Calculated properties

formula; symmetry; case; functional; remark; result
the aqueous cleavage of the Ge-Ge bond of GeH(GeH3)(SiH3)-GeH3 (a cluster model of SiGe) by HF2⁻; -; 3 further explicit waters, etchant at 1 mol/L, an alternative to the lowest path found, direct path with no adduct; LC-ωPBE-D3(BJ)/SMD//B3LYP-D4; "this method missed its lab check; ωB97M-V's barriers for Ge and SiGe are far above those from measured etch rates"; ΔG‡(25 °C, largest rise from reactants or any earlier minimum) 179.3 kJ/mol
Ge; Fd-3m; shear displacement of 1/2[1-10] across the (111) slip plane, in the shuffle set, with 2×10²⁰ free electrons per cm³; HSE06 on r2SCAN geometries; "not checked against measurements; the cell has little or no gap"; γ_us (normal and lateral relaxation) 1448 mJ/m²
the gas-phase dissociative electron attachment e⁻ + Zr(O)H2 → Zr(O)H + H⁻; -; -; r2SCAN-D4//ωB97X-D3(BJ); not checked against measurements; thermodynamic threshold energy at 0 K 2.17 eV
amorphous mixed oxide of indium, gallium and zinc in the atomic proportions 3:1:2; -; "O atom (bonded to 2 In and 1 Zn; 3.45 Å from the defect) at an O vacancy holding one H (charge -1; as H on metal; the missing O was bonded to 2 In and 2 Zn; nearest metals In at 1.3 Å, In at 1.7 Å, In at 2.8 Å, Zn at 3.8 Å and Ga at 3.8 Å)"; LAK on r2SCAN geometries; "such values missed their lab check; a learned potential made the glass; metals trap two of the electrons, and in HSE06 such forms are almost never as stable as charge +1"; ¹⁷O NMR quadrupolar coupling parameter C_Q 2.49 MHz
molecular O2 trapped interstitially in an amorphous In/Ga/Zn oxide, In:Ga:Zn = 4:2:3; -; charge 0, as a triplet O2 molecule, with O bonded to no metal, and O bonded to In at 2.58 Å; DFT (r2SCAN); a learned potential made the glass; "O–O bond length 1.215 Å; highest defect-mode frequency in the harmonic, fixed-host approximation 1484 cm-1; mean Bader atomic charge Q_B of the specified O atoms -0.09 e"
2H-WS2 (P63/mmc) with Cl on 2.08% of the S sites (7.7×10²⁰ cm⁻³); -; bulk layered crystal, periodic array of neutral dopants, at the undoped r2SCAN+rVV10 lattice, no spin-orbit coupling; r2SCAN on r2SCAN+rVV10 geometries; the same calculation in HSE06 missed its lab check; "c-axis optical effective mass of the undoped host at the same electron density in the rigid-band approximation 0.586 m_e; rigid-band optical mass m*_opt perpendicular to c of the undoped crystal at matched electron density 0.642 m_e"
unsupported (100) nanosheet comprising 2 cationic layers of orthorhombic Pca21-ZrO2; -; polar axis c, in-plane lattice relaxed, with areas as cut, bare; PBEsol on r2SCAN+rVV10 geometries; "not checked against measurements; the film left that phase as it relaxed, and what it became depends on the search"; "surface excess energy per unit area relative to the parent crystal, averaged over both sides 0.731 J/m^2; E_rel (reference: bulk monoclinic P21/c) 639.3 meV per cation; magnitude of the vacuum potential step across the slab 0.00 eV"
Ni3Al; Pm-3m; O migration by the interstitial mechanism, under 1 bar each of H2O and H2, as if the solution stayed dilute and no compound formed; PBEsol + harmonic transition-state theory on rescaled r2SCAN geometries and vibrations; "not checked against measurements; run without spin, though r2SCAN would give the crystal moments"; "log₁₀[Φ/(atoms m⁻¹ s⁻¹)] at 100 °C -19.5; log₁₀[Φ/(atoms m⁻¹ s⁻¹)] at 400 °C -1.7; log₁₀[Φ/(atoms m⁻¹ s⁻¹)] at 800 °C 6.6"